* monoclinic Pb3Sn2HgTe6 in C2/m: DFT-r2SCAN density of states within about 0.4 eV of the Fermi level 0.249 states/eV per atom